{"compound": "ZnPtCaGe₂", "space_group": "I-4m2", "method": "r²SCAN", "smallest germanium–germanium separation d_min [Å]": 2.47, "closest Pt–Ge contact distance [Å]": 2.53, "closest Zn–Ge contact distance [Å]": 2.53, "closest Ca–Ge contact distance [Å]": 3.21}